When Dy-substituted wurtzite AlN (25% cation-site substitution) (stress-free, one quasi-random Al36Dy12N48 cell) is calculated with LDA (remark: the same calculation in r2SCAN+rVV10 missed its lab check), the k_t² is 12.4 %.

We ran HISS on interstitial F in amorphous In-Zn-O with an In/Zn atomic ratio of 1/3 (at a site where it rests at charge -1 as a fluoride ion, with F bonded to Zn at 1.96 Å, Zn at 2.05 Å, Fermi level at the conduction band minimum, against ½F2) (remark: a learned potential made the glass; not checked against measurements; one site in one model) and found that its charged-state formation energy (q = -1) is -3.31 eV.

We ran LAK on r²SCAN geometries on an O atom (bonded to 2 Ga and 1 Zn; 2.83 Å from the defect) at an O vacancy (charge +2; the missing O was bonded to 3 Ga; nearest metals Ga at 1.7 Å, Ga at 1.9 Å, Zn at 3.1 Å, Zn at 3.3 Å and Ga at 3.4 Å) in amorphous indium gallium zinc oxide with an atomic ratio of In:Ga:Zn = 1:3:2 (remark: such values missed their lab check; a learned potential made the glass; includes a lasting rearrangement of the glass; the sign means little, as η is near 1) and found that its C_Q(¹⁷O) is -3.47 MHz.

When the fourth transition state in the aqueous cleavage of the Si-O bond of Si(OH)F2-OSiH3 (a cluster model of SiO2) by water (3 further explicit waters, in pure water, associative path; at this point: Si-O breaks) is calculated with ωB97M-V/SMD//B3LYP-D4, the Si–O(leaving group) Wiberg bond index is 0.22, the IAO-derived charge of the silicon center is 2.00 e and the IAO atomic charge on the departing O atom is -0.86 e.

When ferroelectric Pca21-phase ZrO2 with uncompensated V_O (3.12% of O sites) ((001) film at 0% biaxial strain, Zr32O62 cell, single domain, axis 1 the long one and 3 along the polarization as counted from fluorite) is calculated with LDA (remark: not checked against measurements), the out-of-plane d33,f of a substrate-clamped film is -6.64 pm/V.

We ran r²SCAN on zinc blende AlN with Ca on 4.17% of the cation sites and Ti on 4.17% of the cation sites (stress-free, one quasi-random Al44Ca2Ti2N48 cell) (remark: not checked against measurements) and found that its cell parameter a is 4.415 Å.

When tetragonal MoSi2 [I4/mmm] (C11b structure, in shear on (001) along [110], other stresses relaxed) is calculated with r²SCAN, the E_strain at shear strain γ = 1.4% is 1.7 meV/atom, the E_strain at shear strain γ = 3.5% is 10.9 meV/atom, the E_strain at shear strain γ = 7% is 43.2 meV/atom, the E_strain at shear strain γ = 10.5% is 95.7 meV/atom, the E_strain at shear strain γ = 14% is 166.0 meV/atom and the E_strain at shear strain γ = 17.5% is 251.8 meV/atom.

We ran HSE06 on r²SCAN geometries on an In atom (bonded to 6 O; to 5 O without the defect; 3.03 Å from the defect) at interstitial H (charge -1; as a hydroxyl; nearest metals In at 2.4 Å, In at 2.6 Å, In at 2.6 Å, Ga at 2.7 Å and In at 3.0 Å) in amorphous indium gallium zinc oxide with an atomic ratio of In:Ga:Zn = 5:1:3 (remark: such values missed their lab check, which had only other elements; a learned potential made the glass; the structure isn't a minimum in HSE06; it may ionize in a larger cell; metals trap two of the electrons, and in HSE06 such forms are almost never as stable as charge +1) and found that its C_Q(¹¹⁵In) is 363 MHz.

We ran r²SCAN-D4/SMD//B3LYP-D4 with no outer waters on the aqueous conversion of C3H6NO2S⁻ (singlet, protonated at thiol S) to C3H6NO2S⁻ (singlet, protonated at amine N) (ligand, in any protonation state: L-cysteinate) (remark: not checked against measurements) and found that its ΔG° at 25 °C is 19.9 kJ mol⁻¹.

When an O atom (bonded to 1 In and 2 Ga; 3.80 Å from the defect) at an O vacancy holding two H (charge +2; as one H on metal and a hydroxyl; the missing O was bonded to 2 In and 2 Ga; nearest metals Ga at 1.8 Å, Ga at 2.2 Å, In at 2.4 Å, In at 2.5 Å and Zn at 3.5 Å) in amorphous indium gallium zinc oxide with an atomic ratio of In:Ga:Zn = 4:2:3 is calculated with LAK on r²SCAN geometries (remark: such values missed their lab check; a learned potential made the glass), the C_Q(¹⁷O) is -2.91 MHz.

When an H atom (of a hydroxyl; nearest O at 0.982 and 1.83 Å; its O has In at 2.15 Å (which has 5 O), In at 2.19 Å (5 O)) at interstitial H (charge -1; as a hydroxyl; nearest metals In at 2.7 Å, In at 2.7 Å, In at 2.7 Å, Ga at 2.8 Å and In at 3.2 Å) in amorphous In-Ga-O with In:Ga = 3:1 is calculated with LAK on r²SCAN geometries (remark: such values missed their lab check, which had only other elements; a learned potential made the glass; metals trap two of the electrons, and in HSE06 such forms are almost never as stable as charge +1; includes a lasting rearrangement of the glass), the ²H QCC (C_Q) is 0.240 MHz and the asymmetry ηQ of the quadrupole coupling tensor is 0.05.

When the band of the symmetric Ge-H stretch of GeH3 bonded to Si (one mode per cell) at the reacting site after the step GeH4(g) → GeH3* + H* (at an adatom and the nearest rest atom (bare Si and bare Si)) on clean Si(111)-2×2 with adatoms (1.5 nm² cell) is calculated with rev-vdW-DF2 (remark: the product may have lower forms), the harm. freq. is 2036 cm^-1.

We ran HSE06 on an O vacancy holding one H in amorphous In-Ga-Zn oxide (In:Ga:Zn = 1:1:2) (mean over 3 sites with 1 In + 2 Zn around the site) (remark: a learned potential made the glass; not checked against measurements; the RPA puts such levels lower in energy; some of its traps are shallow in r2SCAN, and may ionise in a larger cell) and found that its (+/-) transition level below the conduction band is -0.37 eV and its EC − ε(+1/-1) after any downhill hop in each charge state is -0.42 eV.

We ran LAK on r²SCAN geometries on the P42/mnm phase of SnO2 in which tungsten substitutes for 3.12% of the tin atoms (8.6×10²⁰ dopants per cm³) (periodic array of neutral dopants, at the undoped r2SCAN lattice, no spin-orbit coupling) (remark: the same calculation in HSE06 missed its lab check) and found that its Burstein–Moss shift of the undoped host at the same electron concentration in the rigid-band approximation is 1.238 eV, its m*_opt (undoped host, rigid bands, same electron concentration) is 0.381 m₀ and its unscreened plasma energy Ep for an equal density of conduction electrons in the frozen band structure of the undoped crystal is 1.77 eV.

When the reaction [C2H5O]* + MoCl5 → Cl* + [C2H5O]MoCl4 at a full inhibitor layer of ethanol (bound by EtOH + OH* → C2H5O* + H2O; 5.9 per nm²) on amorphous HfO2 with 6.7 OH per nm² (1.19 nm² cell) is calculated with rev-vdW-DF2//r²SCAN+rVV10 (remark: not checked against measurements; one patch of a glass that a learned potential made), the adsorbed-product state energy with respect to the isolated reactants is -1.27 eV and the reaction energy from the separated reactants to the separated products is -0.51 eV.

We ran r²SCAN+rVV10//rev-vdW-DF2 on the reaction Ru(acac)3* → Ru(CH3C(O)CHC(CH2)O)(acac)2* + H* on Ru(0001) precovered with 7.5 H per nm² (1.59 nm² cell, acac: acetylacetonate) (remark: the same calculation in rev-vdW-DF2 missed its lab check on clean surfaces' barriers; any barrier to entering the layer is left out) and found that its apparent activation energy relative to the gas-phase reactant is -3.26 eV.

We ran r²SCAN + SOC + Boltzmann transport with a constant mean free path on orthorhombic Li7Sn2 [Cmmm] (r2SCAN structure, axes c < a < b) (remark: not checked against measurements) and found that its relative resistivity change in a transverse magnetic field (orbital effect, averaged over three axes, B times mean free path of 100 T nm) is 1.7 %, its relative resistivity change in a transverse magnetic field (orbital effect, averaged over three axes, B times mean free path of 1000 T nm) is 55 %, its longitudinal orbital magnetoresistance Δρ/ρ at Bℓ = 100 T nm, averaged over three axes is 0.52 % and its longitudinal orbital magnetoresistance Δρ/ρ at Bℓ = 1000 T nm, averaged over three axes is 18 %.

We ran r²SCAN+rVV10 on tetragonal (P42/nmc) HfO2 with Al on 6.25% of the cation sites and Nb on 6.25% of the cation sites (clamped to the polar phase's (001) plane at 0% biaxial strain, in its own lowest orientation, one quasi-random Hf28Al2Nb2O64 cell) (remark: the tetragonal cell is distorted, and is tetragonal only on average) and found that its crystal density is 9.835 g/cm^3 and its effective frequency of the polar phonons is 271 cm^-1.

We ran PBE0-D3(BJ) on r²SCAN+rVV10 geometries on the reaction Si-O + H2O → Si-OH + H-O of one molecule with one Si-O bond in carbon-doped oxide (SiCOH) with two CH3 for every three Si (amorphous Si27C18O45H54 model) (at one 1.64 Å bond picked for a low product, with the attacked Si bonded to 3 O and 1 C, and the leaving O to 2 Si at an angle of 140° to the bond) (remark: the glass is a bond-switching model) and found that its calculated supercell bandgap at the Γ point prior to insertion of the molecule is 7.88 eV, its calculated supercell band gap at Γ with the unreacted molecule nearby is 7.89 eV, its calculated Eg (Γ point, TS) is 7.57 eV and its calculated HOMO–LUMO gap of the product cell at Γ is 7.95 eV.

We ran r²SCAN on single hydrogen atom at an oxygen vacancy site in a-In2O3 (mean over sites) (remark: a learned potential made the glass; not checked against measurements; the RPA puts such levels lower in energy; only 7 of 21 sites gave a value; leaves out sites that trap nothing, so probably too deep for the whole film; some of its traps are shallow in r2SCAN, and may ionise in a larger cell) and found that its (+/-) transition level below the conduction band is -1.27 eV and its EC − ε(+1/-1) after any downhill hop in each charge state is -1.51 eV.

When Al/InSe monolayer with one upper-face Se monovacancy (one Al atom, no substrate) (at the transition state for passing through) is calculated with r²SCAN+rVV10, the E_def of the sheet is 3.24 eV.

We ran ωB97M-V//ωB97X-D3(BJ) on the dissociation of YI3 into YI2 and I in the gas phase (remark: not checked against measurements) and found that its bond cleavage energy at 0 K is 3.83 eV.

We ran HSE06 (relaxed in HSE06) on the N_O defect in a-Ga-Zn-O (Ga/Zn = 2/1) (at an O site originally bonded to Ga at 1.85 Å, Ga at 1.92 Å, Zn at 2.20 Å, Zn at 2.24 Å) (remark: a learned potential made the glass; not checked against measurements, and a related check on crystals missed; the RPA puts such levels lower in energy; one site in one model; may include the glass's own relaxation) and found that its (+/-) transition level below the conduction band is 1.49 eV.

When Mn on W's site in free-standing monolayer 2H-WSe2 is calculated with rev-vdW-DF2 (remark: its spin or shape changed in this method; not checked against measurements), the formation energy when neutral (from α-Mn and bcc W) is 1.32 eV.